tetragonal Ti4NiGe3 (I4/mcm) by PET-OMat-S (machine-learned potential) => isotropic shear modulus μ (Hill approximation) 71.97 GPa, E_Hill 184.1 GPa, elastic modulus C11 261.6 GPa, elastic modulus C12 95.18 GPa, elastic modulus C13 71.44 GPa, elastic modulus C33 252.8 GPa
cubic MgYCo4 (F-43m) by SevenNet-l3i5 (machine-learned potential) => isotropic shear modulus μ (Hill approximation) 35.78 GPa, E_Hill 96.61 GPa, elastic modulus C11 141.4 GPa, elastic modulus C12 90.40 GPa, elastic modulus C44 44.88 GPa, max. Γ phonon freq. (computed cell) 268.2 cm^-1
tetragonal MgCu2TiS4 (I-4) by PBEsol => isotropic shear modulus μ (Hill approximation) 17.94 GPa, E_Hill 50.11 GPa, elastic modulus C11 98.24 GPa, elastic modulus C12 69.49 GPa, elastic modulus C13 73.09 GPa, elastic modulus C33 97.76 GPa
V2PtNi8 (C2/m) by SevenNet-l3i5 (machine-learned potential) => isotropic shear modulus μ (Hill approximation) 65.13 GPa, E_Hill 178.3 GPa, VRH Poisson's ratio 0.368, speed of sound (longitudinal, polycrystalline) 5.571 km s⁻¹, aggregate shear-wave velocity V_S 2.542 km s⁻¹, Debye temperature from elastic wave velocities 378.2 K
Sc2AsPO8 (Amm2) by GAM => isotropic shear modulus μ (Hill approximation) 53.13 GPa, E_Hill 131.7 GPa, max. Γ phonon freq. (computed cell) 1074 cm^-1, enthalpy of mixing ΔH_mix from the Cmcm end members ScPO4 and ScAsO4 7.601 meV atom⁻¹, VRH Poisson's ratio 0.239, speed of sound (longitudinal, polycrystalline) 6.651 km s⁻¹
hexagonal CsRbNaAs (P63mc) by PBEsol => isotropic shear modulus μ (Hill approximation) 7.59 GPa, E_Hill 18.96 GPa, max. Γ phonon freq. (computed cell) 147.4 cm^-1, enthalpy of mixing ΔH_mix from the P63/mmc end members Rb2NaAs and Cs2NaAs 6.128 meV atom⁻¹, VRH Poisson's ratio 0.249, speed of sound (longitudinal, polycrystalline) 2.530 km s⁻¹
B1 calcium polonide by PBEsol => isotropic shear modulus μ (Hill approximation) 21.93 GPa, E_Hill 54.76 GPa, elastic modulus C11 83.70 GPa, elastic modulus C12 12.58 GPa, elastic modulus C44 15.70 GPa, VRH Poisson's ratio 0.248
hexagonal YSc2Al6 (P6/mmm) by PET-OMat-S (machine-learned potential) => isotropic shear modulus μ (Hill approximation) 61.98 GPa, E_Hill 147.1 GPa, elastic modulus C11 169.3 GPa, elastic modulus C12 47.00 GPa, elastic modulus C13 39.17 GPa, elastic modulus C33 124.0 GPa
ZrSe2Cl2 (C2/m) by PET-OMAD-S+D3(BJ) (machine-learned potential) => isotropic shear modulus μ (Hill approximation) 21.85 GPa, E_Hill 53.77 GPa, VRH Poisson's ratio 0.231
monoclinic IrCo2 (C2/m) by SevenNet-l3i5 (machine-learned potential) => isotropic shear modulus μ (Hill approximation) 88.65 GPa, E_Hill 236.6 GPa, VRH Poisson's ratio 0.335, speed of sound (longitudinal, polycrystalline) 5.073 km s⁻¹, aggregate shear-wave velocity V_S 2.529 km s⁻¹, Debye temperature from elastic wave velocities 365.2 K
KBaSb (F-43m) by PBEsol => isotropic shear modulus μ (Hill approximation) 9.79 GPa, E_Hill 25.39 GPa, elastic modulus C11 36.75 GPa, elastic modulus C12 12.84 GPa, elastic modulus C44 8.56 GPa
orthorhombic MnFe5Co2 (Cmm2) by MEAM (force field) => isotropic shear modulus μ (Hill approximation) 74.90 GPa, E_Hill 197.3 GPa, VRH Poisson's ratio 0.317, speed of sound (longitudinal, polycrystalline) 5.885 km s⁻¹, aggregate shear-wave velocity V_S 3.045 km s⁻¹, Debye temperature from elastic wave velocities 448.1 K
rhombohedral VInO3 (R3c) by MACE-MPA-0 (machine-learned potential) => isotropic shear modulus μ (Hill approximation) 61.63 GPa, E_Hill 166.0 GPa, max. Γ phonon freq. (computed cell) 693.5 cm^-1, enthalpy of mixing ΔH_mix from the R-3c end members In2O3 and V2O3 25.61 meV atom⁻¹, VRH Poisson's ratio 0.346, speed of sound (longitudinal, polycrystalline) 6.586 km s⁻¹
monoclinic Y3Au4Ga2 (C2/m) by MACE-MPA-0 (machine-learned potential) => isotropic shear modulus μ (Hill approximation) 31.13 GPa, E_Hill 83.18 GPa, VRH Poisson's ratio 0.336, speed of sound (longitudinal, polycrystalline) 3.514 km s⁻¹, aggregate shear-wave velocity V_S 1.746 km s⁻¹, Debye temperature from elastic wave velocities 209.5 K
orthorhombic Pt5Zn3 (Cmmm) by MACE-MPA-0 (machine-learned potential) => isotropic shear modulus μ (Hill approximation) 64.63 GPa, E_Hill 173.9 GPa, VRH Poisson's ratio 0.345
monoclinic Y2C3N6 (C2/m) by r²SCAN => isotropic shear modulus μ (Hill approximation) 46.42 GPa, E_Hill 122.0 GPa, VRH Poisson's ratio 0.314